Relaxed structures from a DFT study of Y on Al's site next to Zr on Al's site in Al2O3 (R-3c)

They can include metastable forms, forms that only their symmetry keeps from distorting, and reference structures, such as a clean host or a free molecule. Many lattices were held, and may come from another functional. Learned potentials proposed many of the starting structures, and made any amorphous part.

A supercell with the defect (74 Al, 114 O, 1 Y and 1 Zr atoms, net moment 1 μB), relaxed in HSE06:
190
Lattice="4.7596 10.9917 -4.3321 7.1393 -9.6178 -4.3321 -11.8989 -1.374 -4.3321" pbc="T T T"
Al -0.006 -0.013 -11.079
Al 0.004 -2.755 -10.594
Al -2.365 1.373 -10.589
Al 2.332 1.352 -10.62
O -0.921 -4.115 -9.75
O 1.651 -2.874 -9.75
O -0.718 -1.277 -9.752
O -3.218 -0.06 -9.768
O 1.437 -0.016 -9.759
O 6.223 -0.03 -9.779
O 3.94 1.068 -9.787
O -0.727 1.254 -9.755
O 1.625 2.871 -9.779
O -3.113 -5.382 -9.737
O -3.111 -2.873 -9.744
O 4.029 -1.335 -9.737
O -3.066 2.877 -9.739
O -0.914 4.132 -9.742
O -3.096 5.389 -9.735
Al -4.753 -5.496 -8.899
Al -0.008 -5.493 -8.917
Al -2.354 -1.402 -8.906
Al 2.366 -1.389 -8.91
Al 7.157 -1.382 -8.91
Al -0.013 2.737 -8.91
Zr 4.761 2.748 -8.936
Al -4.693 2.785 -8.873
Al -2.381 6.874 -8.899
Al -4.753 -8.241 -8.426
Al -2.388 -4.121 -8.43
Al 2.382 -4.128 -8.426
Al 4.762 -0.114 -8.429
Al -4.705 -0.003 -8.405
Al -0.014 -0.014 -8.437
Al 9.54 -0.007 -8.437
Al -2.358 4.133 -8.417
Al 2.282 4.177 -8.429
Al -4.754 8.235 -8.43
O -3.84 -9.626 -7.593
O -6.389 -8.354 -7.573
O -1.65 -8.356 -7.568
O 0.729 -6.758 -7.568
O -4.034 -6.75 -7.59
O -6.209 -5.497 -7.572
O -1.463 -5.481 -7.616
O 3.313 -5.497 -7.59
O -4.036 -4.227 -7.58
O 0.725 -4.227 -7.593
O 5.486 -4.239 -7.572
O 3.101 -2.655 -7.573
O -6.414 -2.647 -7.573
O -1.654 -2.639 -7.587
O 7.869 -2.644 -7.577
O -3.829 -1.381 -7.574
O 0.913 -1.386 -7.599
O 5.693 -1.428 -7.573
O 10.45 -1.369 -7.579
O 7.906 -0.153 -7.588
O -6.416 -0.099 -7.619
O -1.649 -0.121 -7.579
O 3.09 -0.145 -7.585
O 5.613 1.284 -7.6
O 0.676 1.474 -7.588
O 10.264 1.482 -7.599
O -6.224 2.736 -7.619
O 3.067 2.741 -7.6
O 8.101 2.747 -7.586
O -1.463 2.751 -7.577
O -4.019 4.011 -7.573
O 0.679 4.028 -7.573
O 5.603 4.217 -7.6
O -6.407 5.616 -7.574
O -1.652 5.613 -7.572
O 3.091 5.641 -7.585
O -3.839 6.86 -7.58
O 0.912 6.886 -7.573
O -6.405 8.129 -7.587
O -1.655 8.123 -7.59
O -4.039 9.715 -7.616
O -4.003 1.489 -7.533
Al 2.416 -6.866 -6.758
Al -2.4 -6.842 -6.758
Al -2.393 9.585 -6.758
Al -7.113 -6.871 -6.724
Al 4.748 -2.769 -6.725
Al -4.76 -2.746 -6.735
Al -0.007 -2.735 -6.746
Al 9.516 -2.733 -6.729
Al 2.282 1.316 -6.737
Al 7.24 1.317 -6.737
Al -7.138 1.374 -6.734
Al -2.363 1.37 -6.729
Al -4.759 5.493 -6.735
Al -0.011 5.517 -6.724
Al 4.76 5.609 -6.737
Al 2.424 -9.65 -6.288
Al -4.777 -5.477 -6.256
Al 4.787 -5.489 -6.256
Al 0.008 -5.443 -6.288
Al -2.386 -1.373 -6.262
Al 2.374 -1.385 -6.257
Al 7.134 -1.396 -6.252
Al -0.014 2.764 -6.252
Al -2.386 6.843 -6.256
Al 2.375 6.881 -6.257
Al 7.163 6.874 -6.252
Al -7.154 -1.38 -6.246
Al -4.746 2.737 -6.245
Al -9.515 2.764 -6.245
Y 4.761 2.747 -6.078
O 1.867 -8.116 -5.455
O -1.042 -6.693 -5.455
O 4.057 -9.741 -5.427
O 6.425 -8.126 -5.418
O 3.903 -6.836 -5.405
O -3.169 -5.569 -5.405
O 1.676 -5.589 -5.447
O 6.431 -5.605 -5.415
O -5.5 -3.996 -5.415
O -0.731 -3.984 -5.427
O 4.037 -4.021 -5.41
O -8.059 -2.755 -5.405
O 6.217 -2.76 -5.403
O -3.313 -2.74 -5.418
O 1.452 -2.745 -5.423
O -10.253 -1.49 -5.418
O -5.495 -1.474 -5.421
O -0.745 -1.487 -5.42
O 4.027 -1.531 -5.407
O -7.864 0.116 -5.417
O -3.101 0.107 -5.418
O 1.559 0.069 -5.435
O 6.425 0.098 -5.394
O 3.675 1.121 -5.366
O -10.426 1.374 -5.421
O -5.686 1.374 -5.417
O -0.931 1.383 -5.412
O -7.864 2.631 -5.417
O -3.102 2.64 -5.405
O 1.634 2.631 -5.394
O 6.712 2.62 -5.366
O -5.494 4.22 -5.421
O -0.738 4.24 -5.403
O 3.896 4.501 -5.366
O -3.308 5.477 -5.415
O 1.423 5.522 -5.407
O 6.224 5.514 -5.394
O -0.74 6.758 -5.41
O 4.042 6.86 -5.435
O 1.658 8.359 -5.423
O 6.425 8.359 -5.412
O 3.847 9.633 -5.42
Al 4.781 -8.25 -4.578
Al -2.383 -4.102 -4.578
Al 2.379 -4.105 -4.578
Al -9.516 -0.01 -4.585
Al -4.751 0.006 -4.585
Al -0.035 -0.008 -4.574
Al -2.381 4.117 -4.566
Al 4.772 8.278 -4.574
Al 4.761 -0.076 -4.541
Al 2.316 4.16 -4.541
Al 2.479 -6.812 -4.097
Al 4.76 -2.772 -4.085
Al -4.764 -2.746 -4.094
Al -0.002 -2.728 -4.104
Al 2.353 1.329 -4.073
Al -7.138 1.374 -4.077
Al -2.373 1.381 -4.098
Al -0.019 5.508 -4.085
Al 4.736 5.542 -4.073
O 0.941 -4.07 -3.256
O -1.654 -2.845 -3.267
O -4.021 -1.262 -3.261
O -1.456 0.005 -3.255
O -4.013 1.26 -3.284
O 3.124 2.858 -3.287
O 3.151 -5.349 -3.241
O 3.117 -2.856 -3.244
O 0.722 -1.259 -3.247
O -6.215 0 -3.236
O 3.293 -0.025 -3.201
O 0.721 1.26 -3.242
O -1.641 2.861 -3.248
O 0.917 4.13 -3.241
O 3.094 5.405 -3.201
Al -2.363 -1.374 -2.414
Al 2.37 -1.386 -2.397
Al 0.004 2.748 -2.403
Al 0.006 0.006 -1.93
